When S1 Se1 Y1 (space group P4/nmm) (wavelength: 633, thickness: 10) is calculated with PBE, for the best-conducting or the mean polarisation, the lowest plasmon energy (best-conducting or mean polarization) is 2.35 eV.